Computed values

HSE06-D3(BJ)//r²SCAN+rVV10 gives the reaction O-H* + Ru(dmbd)(CO)3 → O-Ru(CO)3(dmbd·H)* (Ru(dmbd)(CO)3 = tricarbonyl(2,3-dimethylbutadiene)ruthenium) on model SiOCH: methylated a-SiO2, 2.8 Si-CH3 nm⁻², 1.4 OH nm⁻² (1.45 nm² cell) (remark: not checked against measurements; one patch of a glass that a learned potential made; the slab may have a lower form) a reaction energy with the products still adsorbed, referenced to the separated reactants of -0.66 eV.
r²SCAN+rVV10//rev-vdW-DF2 predicts that *IrCl2 → *IrCl + *Cl on the Al/Ir-terminated IrAl(110) facet (remark: this method puts whole depositions too far uphill) has a ΔEr (each adsorbed species calculated separately) of 0.11 eV.
rev-vdW-DF2 gives the reaction Co(C2H5)Cl* + H* → CoCl* + C2H6* on Al/Co-terminated CoAl(110) (remark: this method puts whole depositions too far uphill; the program warned about an electronic state) a ΔEr (each adsorbed species calculated separately) of -0.03 eV.
rev-vdW-DF2//r²SCAN+rVV10 gives the reaction MoCl5 → MoCl5* (between the inhibitors) at a full inhibitor layer of hexanethiol (bound by HexSH → C6H13S* + ½ H2; 6.1 per nm²), less one molecule per cell, on bare W(110) (1.48 nm² cell) (remark: not checked against measurements; the inhibitors move aside, over an unknown barrier; the reference layer relaxed to a lower form) a reaction energy with the products still adsorbed, referenced to the separated reactants of -3.42 eV.
r²SCAN+rVV10//rev-vdW-DF2 predicts that the reaction Ir(EtCp)(chd)* + H* → Ir(chd)* + EtCpH* on Ir(111) (EtCpH: 1-ethylcyclopentadiene, chd: 1,3-cyclohexadiene) (remark: this method puts whole depositions too far uphill) has a ΔEr (each adsorbed species calculated separately) of -2.63 eV.
RPBE//r²SCAN+rVV10 predicts that the ligand transfer F* + SiCl4 → Cl* + SiFCl3, which hands Cl to a top Al atom (originally bonded to 3 O and 3 F; already with 1 Cl in place of as many F) on fluorinated α-Al2O3 (0001) surface with an F coverage of 15.3 nm⁻² (1.37 nm² cell) (remark: not checked against measurements; a surface atom is also pulled from its site) has a ΔE from separated reactants to adsorbed products, prior to desorption of 1.03 eV.
rev-vdW-DF2 gives Ta(C2H5)Cl4(a) → Ta(C2H4)Cl4(a) + H(a) on the Al-terminated (110) face of Al3Ta (remark: this method puts whole depositions too far uphill) a ΔEr (each adsorbed species calculated separately) of 0.31 eV.
rev-vdW-DF2//r²SCAN+rVV10 predicts that the reaction OH* + aniline → NHPh* + H2O on amorphous TiO2 with 4.1 OH per 100 Å² of surface (1.46 nm² cell) (remark: not checked against measurements; one patch of a glass that a learned potential made) has a reaction energy with the products still adsorbed, referenced to the separated reactants of -0.63 eV, a ΔE_rxn (separated reactants → separated products) of 0.08 eV and a by-product desorption energy of 0.71 eV.
RPBE//rev-vdW-DF2 gives scission of surface-bound COH into surface-bound OH and a carbon adatom on the Al termination of Al3Ti(110) (remark: not checked against measurements) a ΔEr (each adsorbed species calculated separately) of -1.14 eV.
r²SCAN+rVV10//rev-vdW-DF2 predicts that cyclo[C(CHCH2)CHCHCHCH]* + O* → cyclo[C(CHCH)CHCHCHCH]* + OH* on Ru(0001) (remark: not checked against measurements) has a ΔEr (each adsorbed species calculated separately) of 0.58 eV.
r²SCAN+rVV10//rev-vdW-DF2 gives the dissociation of adsorbed SiH2F into adsorbed SiHF and H on Mo(321) (remark: not checked against measurements) a ΔEr (each adsorbed species calculated separately) of -0.39 eV.
RPBE//rev-vdW-DF2 predicts that C4* (star) → CCC* + C* on NiSi2(111) (Si-terminated) (star-C4: three bare carbon atoms around a fourth) (remark: not checked against measurements; the surface itself rearranges) has a ΔEr (each adsorbed species calculated separately) of -0.98 eV.